| formula | symmetry | case | method | remark | result | expt. |
|---|---|---|---|---|---|---|
| β-nickel monoaluminide | - | (110) surface plane, film 10.1 angstroms in thickness | PBE | - | density of states within about 0.2 eV of the Fermi energy 0.500 states/eV per atom | - |
| Zn2SSe | P63mc | - | Stillinger-Weber (force field) | - | volume 21.4 Å^3/atom | - |
| wurtzite SiGe | P63mc | (10-10) surface, 13.5 Å film, hydrogen-capped | PBEsol | - | centre-to-centre vertical distance between the film's highest and lowest atoms other than hydrogen 11.22 angstrom; d<sub>min</sub> (non-H atoms only) 2.391 angstrom | - |
| monoclinic HfTi<sub>2</sub>Si<sub>3</sub>C<sub>6</sub> | Cm, #8 | (010) surface plane, film 9.7 angstroms in thickness | PBEsol | doubtful: it includes the strain energy of another functional's geometry | surface energy per unit area 1.99 J m⁻² | - |
| HfSSe | - | isolated sheet | PBEsol | - | CBM depth below vacuum 5.06 eV | - |
| Mn2P | P-62m | - | PW91 | - | density of states within about 0.4 eV of the Fermi energy 0.839 states/eV per atom; spin polarization P close to the Fermi level 31.53 %; highest spin moment of any atom 2.728 Bohr magnetons | ordered moment = 1.68 μB (hexagonal, for Mn, 4.2 K, Mn II site) |
| delta′-dititanium nitride | - | (001) surface plane, film 4.4 angstroms in thickness | r2SCAN | - | work function 3.29 eV | - |
| YNi2Ge2 | I4/mmm | (100) surface, 8.1 Å film | r2SCAN | - | surface energy per unit area 1.63 J m⁻² | - |
| orthorhombic Pb<sub>2</sub>SnSe<sub>2</sub>Te | Imm2, #44 | (100) surface plane, film 6.5 angstroms in thickness | PBEsol | doubtful | work function 4.31 eV | - |
| chalcopyrite lithium indium telluride | I-42d, #122 | (110) surface plane, film 9.2 angstroms in thickness | PBEsol | - | CBM depth below vacuum 3.93 eV | - |
| rhombohedral SnSi<sub>3</sub>Ge<sub>4</sub> | R3m, #160 | Ga-for-Si substitution (site 1 of 3), 1 out of 12 | optB88-vdW | - | density of states within about 0.4 eV of the Fermi energy 0.092 states/eV per atom | - |
| rhombohedral CoAg | R-3m, #166 | (10-10) surface plane, film 5.5 angstroms in thickness | EAM (force field) | - | surface energy per unit area 1.31 J m⁻² | - |
| hexagonal Ta<sub>5</sub>NbN<sub>6</sub> | P-62m, #189 | - | SCAN | - | calculated electronic band gap 0.00 eV | - |
| trigonal In<sub>3</sub>P<sub>2</sub>As | P3m1, #156 | (11-20) surface plane, film 8.3 angstroms in thickness | PBE+D3 | doubtful: it includes the strain energy of another functional's geometry | surface energy per unit area 0.69 J m⁻² | - |
| rhombohedral Sc<sub>3</sub>BIn | R-3m, #166 | N-for-B substitution, 1 out of 7 | PBEsol | - | substitution energy E<sub>sub</sub> -4.28 eV | - |
| monoclinic Al<sub>2</sub>TaNbO<sub>8</sub> | P2, #3 | - | PBE | - | enthalpy of formation -2.88 eV per atom | - |
| PtSTe | P3m1 | Sb substituting for S, 11.1% Sb | PBE+D3(BJ) | - | a-axis lattice constant 3.856 angstrom; lattice constant c 4.820 angstrom; average nearest-neighbor distance at the 3-coordinate dopant site 2.630 angstrom; relative change in volume per atom 2.917 % | - |
| CoPt2Al2 | Imm2 | - | PBE | - | a-axis lattice constant 2.786 angstrom; lattice parameter b 3.721 angstrom; lattice constant c 13.58 angstrom; mass density 11.87 g/cc; mean nearest-neighbor separation 2.492 angstrom; shortest nearest-neighbor distance 2.447 angstrom | - |
| tetragonal TaW<sub>3</sub>Si<sub>8</sub> | P4/mmm, #123 | Nb-for-W substitution (site 2 of 2), 1 out of 6 | r2SCAN | - | density of states within about 0.4 eV of the Fermi energy 0.212 states/eV per atom | - |
| orthorhombic CsBC<sub>7</sub> | Amm2, #38 | neutral B vacancy, supercell size: 36 atoms | PW91 | - | total magnetization of the cell 1 Bohr magnetons; highest spin moment of any atom 0.453 Bohr magnetons | - |
| GaBi (gallium bismuthide) | - | slab model of the (110) surface, thickness of about 9 Å, with substitution of the outermost Bi by Sb | r2SCAN | - | CBM depth below vacuum 4.13 eV | - |
| Ga3AlAs2P2 | Cm | (010) surface, 7.9 Å film | r2SCAN+D3(BJ)-ATM | - | VBM depth below vacuum 5.50 eV | - |
| hexagonal NaAgCO<sub>3</sub> | P6<sub>3</sub>/mmc, #194 | - | MACE-MPA-0+D3(BJ) (machine-learned potential) | - | volume 12.9 Å^3/atom | - |
| ScCu2InO4 | C2/m | under -0.75% of biaxial strain in the (001) plane (on the ordered crystal's own axes) | r2SCAN | - | calculated largest gap near E<sub>F</sub> 1.529 eV; calculated gap between the highest occupied and lowest unoccupied levels 1.529 eV | - |
| cubic CsI (cesium iodide) | Fm-3m, #225 | (110) surface plane, film 5.4 angstroms in thickness | HSE06@PBE | - | calculated electronic band gap 4.71 eV | bulk CsI (B2 (CsCl-type), Pm-3m): band gap = 6.3 eV |
| Li4SO3 | P3m1 | - | MACE-MPA-0 (machine-learned potential) | doubtful: the cell and its end members may not have kept one structure | excess enthalpy over a mechanical mixture of P63/mmc LiO and P63/mmc LiS 25.92 meV per atom | - |
| rock-salt NaF | Fm-3m | - | LDA | - | calculated largest gap near E<sub>F</sub> 5.982 eV; calculated gap between the highest occupied and lowest unoccupied levels 5.982 eV | band gap = 11.5 eV (approximate value) |
| Ga6Te3Se2S | - | sheet | PBE | - | mean nearest-neighbor separation 2.515 angstrom; thickness excluding van der Waals radii 4.944 angstrom; a-axis lattice constant 6.845 angstrom; mean separation ⟨d⟩ between selenium and its 3 closest neighbors 2.556 angstrom; mean separation ⟨d⟩ between sulfur and its 3 closest neighbors 2.427 angstrom | - |
| orthorhombic TiNiGe | Pnma, #62 | (010) surface plane, film 5.6 angstroms in thickness | MACE-MPA-0 (machine-learned potential) | - | surface energy per unit area 2.03 J m⁻² | - |
| orthorhombic LaTiSi<sub>2</sub> | Pmn2<sub>1</sub>, #31 | (110) surface plane, film 10.1 angstroms in thickness | PBE | - | surface energy per unit area 1.03 J m⁻² | - |
| TiSi (titanium monosilicide) | - | slab model of the (100) surface, thickness of about 10 Å, with substitution of the outermost Si by Cu | WC | - | work function 2.50 eV | - |
| monoclinic Mg<sub>2</sub>CdZnS<sub>4</sub> | Pm, #6 | - | HSE06@PBE | - | calculated electronic band gap 3.39 eV | - |